DFT results

Q: What does a mean-field microkinetic model on rev-vdW-DF2 (worse than guessing on published processes) give for thermal ALD of CuAl2 on Al-terminated θ-CuAl2(001) from Cu(acac)2, then Al(C2H5)3 (doses: 10 Pa for 2 s then 100 Pa for 10 s, with 5 s purges, acac: acetylacetonate) (remark: this model missed its lab check; the precursor already loosens a ligand as it lands; the model has no sink for the precursor's carbon, so any that stays limits growth; saturation is unsure, as dense layers rebuild the surface; no growth of CuAl2, with solid Al2O3 favoured; that may be false, as this functional puts deposition too far uphill; the co-reactant alone keeps depositing its own metal)?
A: The net Al loading per cycle at T = 400 °C is 0.00 atoms/nm² and the net Cu loading per cycle at T = 400 °C is 0.00 atoms/nm².

Task: estimate the r2SCAN+rVV10 result for Fe adatom on free-standing single-layer 1T-PtSe$_2$ with a V_Pt monovacancy (adatom binding site reached from the lower side) (remark: this method missed its lab check; the atom pulls one of the sheet's from its place).
Answer: out-of-plane position relative to the sheet center plane -1.21 Å